DFT results

At the HSE06 level, Al5PBi2Sb2 (No. 160) ((0001) plane strained biaxially by -0.8%) shows a calculated band gap of 0.43 eV.